Compound & Space group & Theory & Result \\
\hline
ordered K$_{0.25}$Li$_{0.75}$PaO$_{3}$ & Im$\bar{3}$ & r2SCAN & electrons per atom (filled shells, K 3p) 5.9; band centre from the valence band top (filled shells, K 3p) -11.68 eV; electrons per atom (filled shells, Pa 6d) 1.6; band centre from the valence band top (filled shells, Pa 6d) -2.70 eV; electrons per atom (filled shells, Pa 5f) 1.5; band centre from the valence band top (filled shells, Pa 5f) -1.43 eV \\
KTmS$_{2}$ & R$\bar{3}$m & r2SCAN & electrons per atom (filled shells, K 3p) 6.0; band centre from the valence band top (filled shells, K 3p) -12.91 eV; electrons per atom (filled shells, Tm 5d) 1.8; electrons per atom (filled shells, S 3p) 4.9; band centre from the valence band top (filled shells, S 3p) -1.54 eV \\
YCuSn$_{2}$ & P4/nmm & r2SCAN & electrons per atom (filled shells, Sn 5p) 2.8; band centre from the Fermi level (filled shells, Sn 5p) -2.58 eV \\
Sc$_{4}$PI$_{5}$ & C2/m & r²SCAN+rVV10 & electrons per atom (filled shells, Sc 3d) 2.0; band centre from the Fermi level (filled shells, Sc 3d) -2.71 eV; electrons per atom (filled shells, P 3p) 4.0; band centre from the Fermi level (filled shells, P 3p) -3.91 eV; electrons per atom (filled shells, I 5p) 5.3; band centre from the Fermi level (filled shells, I 5p) -4.80 eV \\
VSnSb & Fddd & r2SCAN & electrons per atom (filled shells, Sb 5s) 1.7; band centre from the Fermi level (filled shells, Sb 5s) -9.77 eV; electrons per atom (filled shells, Sb 5p) 3.3; band centre from the Fermi level (filled shells, Sb 5p) -3.74 eV \\
RbCo(SeO$_{4}$)$_{2}$ & P$\bar{1}$ & r²SCAN+U & electrons per atom (filled shells, O 2p) 4.9; band centre from the valence band top (filled shells, O 2p) -2.21 eV \\
Tl$_{2}$Cu$_{3}$RhF$_{12}$ & C2/m & r²SCAN+U & electrons per atom (filled shells, Tl 6s) 1.9; band centre from the valence band top (filled shells, Tl 6s) -2.79 eV; electrons per atom (filled shells, Tl 6p) 0.3; band centre from the valence band top (filled shells, Tl 6p) -3.43 eV; electrons per atom (filled shells, Cu 3d) 9.1; band centre from the valence band top (filled shells, Cu 3d) -3.31 eV \\
Na2TlNpBr6 & R3 & r²SCAN+U & electrons per atom (filled shells, Br 4p) 5.5; band centre from the valence band top (filled shells, Br 4p) -2.32 eV \\